Y5Pd2Au (space group P4/ncc), interstitial H / r²SCAN / binding energy of an extra hydrogen atom to the host lattice 1.21 eV / effective volume of one added hydrogen atom 0.0 Å^3 / H-induced change in net cell magnetic moment (one atom added) -0.94 Bohr magnetons